Simulation summary

The (010) facet of NiGeP<sub>3</sub> in Cc (10.6 Å thick layer) was studied in PBEsol, where its electron work function equals 4.57 eV.